Within DFT (PBEsol), Zr₂VSe₃Te₃ (space group P3m1) is found to have an electronic density of states near the Fermi level (within about 0.2 eV) of 0.456 states/eV per atom, a spin polarization around the Fermi energy of 49.66 % and a max. atomic spin moment m_s of 1.319 Bohr magnetons.

ordered MnS₀.₂₅Te₀.₇₅ (space group R3m) (on the lattice of Zn4STe3) was studied in DFT (r2SCAN), where its electronic density of states near the Fermi level (within about 0.2 eV) equals 0.239 states/eV per atom, its spin polarization around the Fermi energy equals -61.36 % and its max. atomic spin moment m_s equals 4.503 Bohr magnetons.

Within DFT (r2SCAN), ordered Ge₀.₁Sn₀.₉ (space group R3m) (+1.5% biaxial strain in the (0001) plane) is found to have an electronic density of states near the Fermi level (within about 0.2 eV) of 0.057 states/eV per atom, a ΔE vs. the undeformed cell of 4.577 meV per atom and an avg. in-plane stress (+ = tension) of 1.407 GPa.

Zr3SeTe5 (space group P3m1) (+1.6% biaxial strain in the (0001) plane) was studied in r2SCAN+D3(BJ), where its electronic density of states near the Fermi level (within about 0.2 eV) equals 0.169 states/eV per atom, its ΔE vs. the undeformed cell equals 4.848 meV per atom and its avg. in-plane stress (+ = tension) equals 1.516 GPa.

MgRuGa (space group Pmmm) (+1.6% biaxial strain in the (100) plane) was studied in SG4, where its electronic density of states near the Fermi level (within about 0.2 eV) equals 0.680 states/eV per atom, its average Fermi velocity equals 4.165 10⁵ m/s, its ΔE vs. the undeformed cell equals 3.806 meV per atom and its avg. in-plane stress (+ = tension) equals 1.965 GPa.

Within rVV10, SnWS₄ (space group Cm) is found to have an electronic density of states near the Fermi level (within about 0.2 eV) of 0.347 states/eV per atom, a Hill-averaged shear modulus G_H of 16.56 GPa, a Hill Young's modulus E_H of 42.69 GPa and a Voigt-Reuss-Hill Poisson ratio ν_VRH of 0.289.

Within r2SCAN+rVV10, Ir₂PdMg₃ (space group Cmmm) is found to have an electronic density of states near the Fermi level (within about 0.2 eV) of 0.374 states/eV per atom.

Within hybrid DFT (HSE06), ZrNbGe2Sb2 (space group P4mm) is found to have an electronic density of states near the Fermi level (within about 0.2 eV) of 0.233 states/eV per atom.